Computed values

orthorhombic MoO2Cl2 in No. 26; r²SCAN+rVV10; ω_max(Γ) of the simulation cell: 984.4 1/cm
rhombohedral NiWF6 in No. 148; GGA-PBEsol; formation energy per atom: -2.10 eV atom⁻¹
tetragonal Zr4ZnGa in No. 97; r²SCAN; volume: 20.1 Å3/atom
Ti2Ni3 in C2/m; r²SCAN+rVV10; density of states N(E) averaged over approximately EF ± 0.2 eV: 0.856 states/eV per atom
hexagonal Ti4PN2S in No. 187; LDA; density of states N(E) averaged over approximately EF ± 0.2 eV: 0.356 states/eV per atom
ZnSiO3 in R3c; PBEsol+U; harmonic mean of the directional hole effective masses: 2.030 m0
ZnO in P3m1, +2.4% biaxial strain in the (0001) plane; GGA-PBEsol; lowest optical phonon frequency at Γ (imaginary shown as negative): 57.99 1/cm
trigonal TiPtS3Se in No. 156, under biaxial strain of -1.6% in the (0001) plane; rVV10; density of states N(E) averaged over approximately EF ± 0.2 eV: 0.241 states/eV per atom; energy relative to the unstrained structure: 5.090 meV/atom; average in-plane stress (tensile positive): -2.526 GPa